Simulation summary

We ran HSE03 on Mo2TaTi in Cmcm, No. 63 and found that its computed band-gap energy is 0.00 eV.
When Si4CGe3 in P-4m2 is calculated with DFT (LDA), the D(E) averaged from about 0.4 eV below to about 0.4 eV above E_F is 0.087 states/eV per atom.
We ran DFT (LDA) on Nb substituting for Ta (6-fold site) in Zr2Ta4C5Si in Pm (1 in 8) (remark: doubtful: it includes the strain energy of another functional's geometry) and found that its substitution energy is 0.13 eV.
When the (110) surface of ZnLiNaSe2 in C2/m, No. 12 (3.8 Å film) is calculated with DFT (r2SCAN), the conduction band minimum below the vacuum level is 2.27 eV.